Formula & Symmetry & Case & Method & Remark & Result \\
\hline
TS1 for Si–O cleavage by HCl in the SiO2 cluster model Si(OH)3-OSi(OH)3 in aqueous solution & - & 3 further explicit waters, etchant at 1 mol/L, its parts already together, associative path; at this point: Si-Cl forms and 2 H transfers & B3LYP-D4/C-PCM & - & Si-O distance (bond to the leaving group) 1.793 Å; magnitude of the imaginary frequency 308 cm-1; Si-Cl distance (forming bond) 2.424 Å; angle between the forming bond and the bond to the leaving group 179 degrees \\
amorphous ternary oxide containing gallium and zinc in a mole ratio of 1 to 1 & - & O atom (bonded to 2 Ga and 1 Zn; 1.88 Å from the defect) at an O vacancy holding two H (charge +2; as one H on metal and a hydroxyl; the missing O was bonded to 2 Ga and 1 Zn; nearest metals Ga at 1.7 Å, Ga at 2.1 Å, Zn at 2.2 Å, Zn at 3.3 Å and Zn at 3.5 Å) & r2SCAN meta-GGA & not checked against measurements; a learned potential made the glass; without the cell's charged background, about 0.2 eV higher per unit of positive charge; with the core hole its sign may differ & initial-state O 1s binding-energy shift (relative to its element's mean in the defect-free film) 0.42 eV; initial-state O 1s binding-energy shift (relative to the same atom without the defect) 0.35 eV \\
clean Mo(110) compared with amorphous SiO2 with an OH density of 4.1 nm⁻² & - & initial uptake of MoCl5 after the inhibitor acetone (100 Pa; a full layer wherever it stays), precursor partial pressure 10 Pa & transition-state theory on optB88-vdW//r²SCAN+rVV10 (no better than guessing on published processes) & r2SCAN+rVV10 missed its lab check on sticking probabilities; first steps on ideal surfaces, not a film's selectivity; one patch of a glass that a learned potential made; the limits are for a further step that takes 1 s or no time; the slab has a lower form; this approach missed its lab check on selectivity; uptake on Mo(110) is rough; uptake on SiO2 may be too low & lower limit of log10 of the uptake rate on Mo(110) over that on SiO2 (250 °C) -3.6; lower limit of log10 of the uptake rate on Mo(110) over that on SiO2 (400 °C) -6.5; lower limit of log10 of the uptake rate on Mo(110) over that on SiO2 (550 °C) -7.9; upper limit of log10 of the uptake rate on Mo(110) over that on SiO2 (250 °C) 0.0; upper limit of log10 of the uptake rate on Mo(110) over that on SiO2 (400 °C) 0.4; upper limit of log10 of the uptake rate on Mo(110) over that on SiO2 (550 °C) 1.0 \\
hexagonal titanium & P63/mmc, No. 194 & O hopping between interstitial positions, fastest diffusion direction, nearly isotropic, p(O2) = 1 bar, assuming a dilute solution and no compound formation & r²SCAN + harmonic transition-state theory & this method missed its lab check on diffusivities; beyond the dilute limit, so only a formal value & log10 of the permeability in atoms/(m s) (100 °C) 69.1; log10 of the permeability in atoms/(m s) (400 °C) 46.3; log10 of the permeability in atoms/(m s) (800 °C) 35.8 \\
B2 TiBe & - & r2SCAN lattice parameters and atomic positions & LAK + Boltzmann transport with a constant relaxation time & the same calculation in r2SCAN missed its lab check on Hall coefficients for a constant mean free path & ordinary weak-field Hall coefficient at 295 K (negative if electron-like) 7.95 ×10⁻¹⁰ m³/C \\
gallium(III) nitride & - & complex of a N vacancy and a Sc substitutional on Ga (V_N–Sc_Ga), net magnetization 0 μB (q = +1), 1 μB (q = 0) & HSE06 hybrid DFT & such values missed their lab check & emission width at 0 K (hole capture at charge 0) 0.39 eV \\
cubic ruthenium monoaluminide & Pm-3m, No. 221 & (501) facet, unreconstructed, vicinal to Al-ended (100), second lowest-energy edge termination in PBEsol at midway chemical potentials, whose least coordinated atom is Al with 8 neighbours, with 0.5 fewer Al atoms per period than the crystal and its terraces would have & GGA-PBEsol & not checked against measurements & surface energy (chemical potentials midway between the pure elements' limits) 1.75 J/m² \\
SiHF3 adsorbed on Ni-terminated δ-Ni2Si(100) (axes b < a < c) & - & - & rev-vdW-DF2 & this method missed its lab check on binding energies; some starts fell apart, so it may be short-lived & harmonic free energy of adsorption at 10 Pa (200 °C) 0.15 eV; harmonic free energy of adsorption at 10 Pa (300 °C) 0.40 eV; harmonic free energy of adsorption at 10 Pa (400 °C) 0.64 eV \\